1. amorphous SiO2 with 4.1 OH per nm², bis(tert-butylimido)bis(dimethylamido)molybdenum adsorbed on a full inhibitor layer of bis(dimethylamino)dimethylsilane (bound by SiMe2(NMe2)2 + H* → SiC4H12N* + C2H7N; 2.1 per nm²), 1.45 nm² cell, gas at 10 Pa: transition-state theory on HSE06-D3(BJ)//r2SCAN+rVV10 (remark: not checked against measurements; one patch of a glass that a learned potential made; the slab has a lower form; with estimated vibrations) common logarithm of the fraction of sites occupied by the intact molecule at equilibrium at 250 °C, disregarding reactions -8.3
2. low-density a-InGaZnO4 (ρ = 5.24 g/cm³), O atom (neighbours Ga at 1.87 Å (which has 3 O), Ga at 2.01 Å (5 O), In at 2.02 Å (4 O); 3.29 Å from the defect) at an O vacancy (charge +1; the missing O was bonded to 1 Ga and 3 Zn; nearest metals Ga at 1.8 Å, Zn at 2.5 Å, Zn at 2.5 Å, Zn at 2.7 Å and Zn at 3.7 Å): LAK on r2SCAN geometries (remark: not checked against measurements; a learned potential made the glass; this form is never the stable one in HSE06) ¹⁷O Fermi contact term -56.8 MHz, oxygen-17 principal hyperfine parameter A of smallest magnitude -47.2 MHz, ¹⁷O hyperfine tensor eigenvalue of second-largest magnitude -47.8 MHz, largest-magnitude principal component of the oxygen-17 hyperfine interaction -75.4 MHz